compound & symmetry & case & functional & Seebeck coefficient at 300 K (doping 1e+18 per cm³) [μV/K] & Seebeck coefficient at 300 K (doping 1e+19 per cm³) [μV/K] & Seebeck coefficient at 300 K (doping 1e+20 per cm³) [μV/K] & Seebeck coefficient at 300 K (doping 1e+21 per cm³) [μV/K] \\
\hline
Ag$_2$BeGeS$_4$ & I$\bar{4}$, #82 & n-type carriers & HSE06+SOC & -313 & -136 & -56 & -29 \\